Calculated properties

Crystal  Space group  Method  Result
PdZnAs  F-43m  isotropic Eliashberg theory in PBEsol  isotropic Eliashberg T_c 4.7 K
B21O24N5  C2  r2SCAN  degree of cancellation of the positive thermal expansivity contribution by negative-γ phonon modes at room temperature (r2SCAN meta-GGA) 108 %; direction-averaged CLTE at room temperature (full QHA with r2SCAN) -2.1 ppm/K
BaCa2Cd4Zn2P6  C2/m  r2SCAN  heat of formation -0.7 eV/atom
rhombohedral LaCuO3  -  r2SCAN  maximum local magnetic moment 0.71 μ_B; magnetisation μ_0M 0.00 T; ferromagnetic stabilization energy relative to the lowest competing magnetic order -90 meV per magnetic atom